At the TM level, orthorhombic Ti3Pt3Ge2Si(1 0 0) surface (Imm2) (film thickness 6.2 Å) shows a work function of 4.26 eV.